{"compound": "TaNiGe (tantalum nickel germanide)", "space_group": "P6_3mc, hexagonal", "method": "PET-OMat-S (machine-learned potential)", "heat of formation [eV/atom]": -0.34}
{"compound": "TlSrBaRbI6", "space_group": "R3, rhombohedral", "method": "r2SCAN+SOC", "heat of formation [eV/atom]": -1.80}
{"compound": "Hg3SeTe2", "space_group": "P3m1, trigonal", "method": "PET-OMat-S (machine-learned potential)", "heat of formation [eV/atom]": -0.16}
{"compound": "ordered Hf0.5Ti0.5NbN", "space_group": "Pm, monoclinic", "method": "r2SCAN+SOC", "heat of formation [eV/atom]": -1.23}
{"compound": "BaMgTe2 (barium magnesium telluride)", "space_group": "R3m, rhombohedral", "method": "SCAN", "heat of formation [eV/atom]": -1.38}
{"compound": "CsGaCdBr6 (cesium gallium cadmium bromide)", "space_group": "P312, trigonal", "method": "DFT-r2SCAN", "heat of formation [eV/atom]": -1.32}
{"compound": "Ta2V3W", "space_group": "R-3m", "method": "DFT-r2SCAN", "heat of formation [eV/atom]": -0.17}
{"compound": "CaZn2Ga4 intermetallic", "space_group": "I4/mmm, tetragonal", "method": "DFT (LDA)", "remark": "doubtful: it includes the strain energy of another functional's geometry", "heat of formation [eV/atom]": -0.21}